Computed values

the Ti-Ga compound Ti2Ga (space group #139) was studied in DFT (PBEsol), where its density of states within about 0.4 eV of the Fermi level equals 0.855 states/eV per atom. CsRu2As2 (cesium ruthenium arsenide) (space group #139) was studied in DFT (PBEsol), where its density of states within about 0.4 eV of the Fermi level equals 0.730 states/eV per atom, its shear modulus (Hill average) equals 22.80 GPa, its Young's modulus (Hill average) equals 58.09 GPa, its elastic constant C11 equals 65.82 GPa, its elastic constant C12 equals 32.91 GPa and its elastic constant C13 equals 34.98 GPa. A Pd atom occupying a Si lattice site (PdSi) in A15 Mo3Si (doped with 25% palladium) was studied in DFT (PBEsol), where its density of states within about 0.4 eV of the Fermi level equals 0.535 states/eV per atom. Cd substituting for Ga (site 1 of 3) in Sr2Pd3AuGa4 (space group P-4m2) (1 in 16) was studied in N12, where its density of states within about 0.4 eV of the Fermi level equals 0.495 states/eV per atom. Within DFT (r2SCAN), a Co atom occupying a Ni lattice site (CoNi) (next to 3 Ga, 1 La, 3 Ni and 3 Y) in La-Y-Ni-Ga compound LaYNi4Ga2 (space group #187) (substituted fraction x = 1/16) is found to have a density of states within about 0.4 eV of the Fermi level of 0.634 states/eV per atom. A neutral Mn vacancy defect (VMn) in Mn-Au-Cu compound MnAu5Cu2 (space group #55) (32-site supercell) was studied in DFT (PBEsol), where its density of states within about 0.4 eV of the Fermi level equals 0.349 states/eV per atom, its spin polarisation near the Fermi level equals -17.69 %, its net spin moment of the cell equals 12.55 μB and its largest spin moment on one atom equals 3.947 μB. C2Cr3Hf4N5 (space group #160) was studied in DFT (PBEsol), where its density of states within about 0.4 eV of the Fermi level equals 0.408 states/eV per atom, its spin polarisation near the Fermi level equals 24.91 % and its largest spin moment on one atom equals 1.892 μB. Within hybrid DFT (HSE06), BaMgAuSi2 (barium magnesium gold silicide) (space group #22) is found to have a density of states within about 0.4 eV of the Fermi level of 0.245 states/eV per atom.